amorphous SiO2 with 4.1 OH/nm², tetrakis(ethylmethylamido)hafnium adsorbed on a full inhibitor layer of acetic acid (bound by AcOH + OH* → C2H3O2* + H2O; 3.4 per nm²), less one molecule per cell,, 1.45 nm² cell by rev-vdW-DF2//r2SCAN+rVV10 (remark: not checked against measurements; one patch of a glass that a learned potential made; the slab has a lower form) => energy change on adsorption of the intact molecule (negative if bound) -0.80 eV
melt-quenched amorphous InGaZnO4 (quench rate 270 K/ps), Zn atom (bonded to 4 O; 2.62 Å from the defect) at interstitial H (charge +1; as a hydroxyl; nearest metals Zn at 2.6 Å, Zn at 2.6 Å, Zn at 2.7 Å, In at 2.9 Å and Ga at 3.1 Å) by DFT-r2SCAN (remark: such values missed their lab check; a learned potential made the glass; the sign means little, as η is near 1) => C_Q (e²qQ/h) of ⁶⁷Zn -21.2 MHz, η (EFG) 0.94